O in-diffusion saddle point for the mixed Si–Ti termination of Ti5Si3(0001), 10.4 O/nm² (5/cell), weakest-bound adatom, surface ↔ subsurface (≤ 2.15 Å deep), most stable site of each, rest on the surface
functional: rev-vdW-DF2
remark: the saddle leads to a state with another adatom moved
lower of the two O vibrational frequencies perpendicular to the path (host atoms fixed): 497 1/cm
frequency ν of the stiffer of the two O vibrations perpendicular to the diffusion path, host held fixed: 764 1/cm